According to DFT (r2SCAN), monoclinic AgAu7Ga3 (C2/m, No. 12) has a states at Fermi level with spin-orbit coupling of 0.31 per eV per atom.